With r²SCAN, we obtain for Gd3CuGeS7 [P63] an energy above hull of 0.0 meV/atom, a cohesive energy of 5.04 eV/atom and a density of 5.53 g/cm³. When it is measured, the density is 5.6055 g/cm³ (hexagonal, calculated from X-ray cell).